First-principles data

Sr2CuSi2O7 [P-421m] / hybrid DFT (HSE06) / magnitude of the largest Cu magnetic moment within atomic spheres: 0.77 μ_B
orthorhombic AlTaO<sub>4</sub> [Pbcn] / DFT (r2SCAN) / energy separation between the two highest valence bands: 0.00 eV
SrLaMnRuO6 [Pc] / hybrid DFT (HSE06) / computed direct band gap: 0.98 eV
Rb5O2Br [Cmcm] / r2SCAN+rVV10 shifted to the HSE06 gap / computed onset energy in excess of the band gap E<sub>g</sub>: 0.20 eV / optical absorption edge at 10 μm⁻¹ (direct transitions only): 3.08 eV / α<sub>direct</sub> at λ = 589 nm: 3.9 per μm / theoretical maximum power conversion efficiency of a 0.5 μm thick solar cell from direct absorption: 22.2 %
cubic CuV<sub>4</sub>Te<sub>8</sub> [F-43m] / r2SCAN+rVV10 / normalized volume derivative of the magnetic moment, (V/M)(dM/dV): 0.57 / bulk modulus B: 55.2 GPa
tetragonal Ca<sub>2</sub>Rh<sub>4</sub>CuSb<sub>3</sub> [P-4m2] / DFT (r2SCAN) / hyperbolic window width: 0.00 eV / avg. Im ε<sub>inter</sub> for λ from 800 to 2500 nm: 33
Sr4N2Te [Cmcm] / r2SCAN+rVV10 shifted to the HSE06 gap / zero-frequency electronic refractive index: 2.53 / ε<sub>∞</sub>: 6.40 / n at 589 nm: 2.83 / Δn (long-wavelength limit): 0.167 / birefringence Δn at 589 nm: 0.464 / optical absorption edge at 1 μm⁻¹ (direct transitions only): 1.52 eV
NaBi2PaS6 [R3] / r2SCAN+rVV10 / average Na Bader charge: 0.86 e / average Bi Bader charge: 1.43 e / average Pa Bader charge: 2.35 e / average S Bader charge: -1.01 e
orthorhombic BaCa<sub>2</sub>Zn [Cmcm] / DFT (r2SCAN) / magnitude of the Ca quadrupole coupling constant: 0.820 MHz / highest-frequency Ca NQR line: 0.158 MHz / electric field gradient V<sub>zz</sub> at Zn: 3.04 ×10²¹ V/m² / asymmetry parameter of the electric field gradient at Zn: 0.71 / magnitude of the Zn quadrupole coupling constant: 8.97 MHz / highest-frequency Zn NQR line: 2.49 MHz
orthorhombic YCo<sub>2</sub>Al<sub>8</sub> [Pbam] / DFT (r2SCAN) / average Y Bader charge: 1.51 e / average Co Bader charge: -4.56 e / average Al Bader charge: 0.95 e
triclinic C<sub>12</sub>H<sub>12</sub>BN<sub>8</sub>Tl [P-1] / r2SCAN+rVV10 / rigidity modulus: 7.1 GPa / Young's modulus: 18.1 GPa / Poisson's coefficient ν: 0.28 / density: 2.32 g cm⁻³ / bulk modulus B: 13.5 GPa / universal anisotropy factor A<sub>U</sub>: 0.81
cubic Cs<sub>2</sub>KUBr<sub>6</sub> [Fm-3m] / hybrid DFT (HSE06) / computed band gap: 2.68 eV